DFT results

hydrogen-terminated germanium (110) with one Ge-H bond per top-layer atom, etch step F2(g) → F (on a further Ge) + F (on a further H), with the surface's Ge-Ge and Ge-H parted, which frees HF, with the surface's Ge-Ge formed (the first reaction of F2 near the Ge-Ge back bond of (*Ge)(*GeH)GeF2; once the site has reacted with 1 HF), supercell cross-section 1.36 nm²
functional: r2SCAN+rVV10
remark: the saddle may be that of another motion
change Δp in the outward component of the cell's electric dipole moment from the starting surface to the activated complex: -0.05 e Å

β-Si<sub>3</sub>N<sub>4</sub>(0001) slab with 6.0 NH<sub>2</sub> and 6.0 NH surface sites per nm², reaction N-ZrCl2(NH2)* + NH3 → N-ZrCl(NH2)2* + HCl (co-reactant's ligand exchange; following N-H* + ZrCl4 → N-ZrCl3* + HCl and then N-ZrCl3* + NH3 → N-ZrCl2(NH2)* + HCl; the grafted Zr is bonded to one N and three NH2 of the surface), slab area 1.50 nm² per cell
functional: r2SCAN+rVV10
μ<sub>after</sub> − μ<sub>before</sub> for the surface in this step (per cell, outward component, without any gaseous product): 0.30 e Å